Within r2SCAN+D3(BJ), ZnSc2SnN4 (space group I-4) is found to have a theoretical band gap E_g of 2.56 eV.